DFT results

## Li2SbNbO6 (space group P4/m)
DFT-PBE results
calculated smallest direct gap: 2.393 eV

## GeC2O6 (space group C2)
SCAN results
calculated smallest direct gap: 5.154 eV